First-principles data

We ran HSE06 on a Si dangling bond (backed by two Si and one O) near the interface of SiO2 on Si(001) under 1.5% biaxial compression (0.8 Å from interface 2 on the Si side) (remark: one site in one model; this method missed its lab check) and found that its isotropic HFCC (29Si) of the atom with the largest spin population, charge state 0 is -463.4 MHz.